DFT results

We ran r2SCAN+rVV10 on Lu-substituted polar orthorhombic ZrO2 with Lu on 12.5% of cation sites and 3.12% of the O sites vacant to compensate it (zero stress, one Zr28Lu4O62 special quasirandom structure (SQS)) and found that its effective coordination number of Lu is 6.6, its average bond length of Lu is 2.237 Å, its effective coordination number of Zr is 6.5, its average bond length of Zr is 2.138 Å, its effective coordination number of O is 3.4 and its average bond length of O is 2.148 Å. When Lu-substituted polar orthorhombic HfO2 with Lu on 6.25% of cation sites and 1.56% of the O sites vacant to compensate it (zero stress, one Hf30Lu2O63 special quasirandom structure (SQS)) is calculated with r2SCAN+rVV10, the effective coordination number of Lu is 6.3, the average bond length of Lu is 2.214 Å, the effective coordination number of Hf is 6.7, the average bond length of Hf is 2.129 Å, the effective coordination number of O is 3.4 and the average bond length of O is 2.132 Å. We ran r2SCAN+rVV10 on lutetium-doped tetragonal Hf0.5Zr0.5O2 (space group P42/nmc) with Lu on 6.25% of its cation sites and compensating vacancies on 1.56% of its O sites (ε_xx = ε_yy = -2% referred to the polar phase's (001) plane, this phase's own lowest-energy orientation, one SQS realization, Hf15Zr15Lu2O63) and found that its effective coordination number of Lu is 7.6, its average bond length of Lu is 2.269 Å, its effective coordination number of Hf is 6.7, its average bond length of Hf is 2.129 Å, its effective coordination number of Zr is 7.0 and its average bond length of Zr is 2.153 Å. When lutetium-doped tetragonal ZrO2 (space group P42/nmc) with Lu on 6.25% of its cation sites and compensating vacancies on 1.56% of its O sites (zero stress, one Zr30Lu2O63 special quasirandom structure (SQS)) is calculated with r2SCAN+rVV10, the effective coordination number of Lu is 7.6, the average bond length of Lu is 2.282 Å, the effective coordination number of Zr is 6.8, the average bond length of Zr is 2.158 Å, the effective coordination number of O is 3.5 and the average bond length of O is 2.165 Å.